First-principles data

VRuPtPd (Pmmm) (on the lattice of TaRuPtPd) was studied in r²SCAN, where its mean distance to the nearest neighbour equals 2.724 Å and its mean distance from the V site to its 12 nearest neighbours equals 2.770 Å.

Within GGA-PBEsol, HRhO₂ (Pmn2₁) (remark: doubtful: it includes the strain energy of another functional's geometry) is found to have a formation energy of -0.82 eV per atom.

TaVSi₂Sb₂ (P4mm) was studied in HISS, where its theoretical band gap equals 0.00 eV.

NiAu₃Al₈ (Pm3̄m) was studied in r²SCAN (remark: doubtful), where its density of states within about 0.4 eV of the Fermi level equals 0.294 states/eV per atom.

Within r²SCAN, ZrMoZn₄ (F4̄3m) (+0.5% equibiaxial strain in (111)) is found to have a density of states within about 0.2 eV of the Fermi level of 0.414 states/eV per atom, an energy relative to the unstrained cell of 0.691 meV/atom and a mean in-plane stress, positive in tension of 1.433 GPa.

Within r²SCAN, SrRu2GeAs (I4mm) is found to have a formation energy of -0.67 eV per atom.

Within r²SCAN, LiInSSe (I2₁2₁2₁) is found to have a volume of 24.5 Å³ per atom.

Lu₅In (P4/mmm) (keeping the Y₅In lattice) was studied in GGA-PBEsol, where its lowest optical phonon at the zone centre (negative if imaginary) equals 42.12 cm⁻¹.

Measurements on Sc2O2S (hexagonal, P63/mmc) find a formation enthalpy of -1828 kJ/mol (298 K). Within GGA-PBEsol, scandium oxysulphide (Sc₂O₂S) (Immm) is found to have a formation energy of -3.11 eV per atom.

AlPSiS (P3m1) was studied in MACE-MPA-0+D3(BJ) (machine-learned potential), where its bulk modulus equals 48 GPa.

Y₂NiAg (Amm2) (keeping the Y₂PtAg lattice) was studied in LDA, where its density of states within about 0.2 eV of the Fermi level equals 0.723 states/eV per atom and its mean Fermi velocity equals 4.004 10⁵ m/s.

In₃GaSeS₃ (Pm) (-3% equibiaxial strain in (001), other strain components zero) was studied in HSE06 (remark: without LO-TO splitting), where its highest zone-center phonon frequency equals 356 cm⁻¹.